Simulation summary

1. isolated Li⁰–Hf⁰ atom pair, most stable electronic state found: scalar-relativistic r2SCAN ΔE from the lowest to the next-lowest electronic configuration found at R = 0.6 Å 0.55 eV, ΔE from the lowest to the next-lowest electronic configuration found at R = 0.7 Å 0.79 eV, ΔE from the lowest to the next-lowest electronic configuration found at R = 0.8 Å 0.86 eV, ΔE from the lowest to the next-lowest electronic configuration found at R = 0.9 Å 0.83 eV, ΔE from the lowest to the next-lowest electronic configuration found at R = 1 Å 0.75 eV, ΔE from the lowest to the next-lowest electronic configuration found at R = 1.1 Å 0.65 eV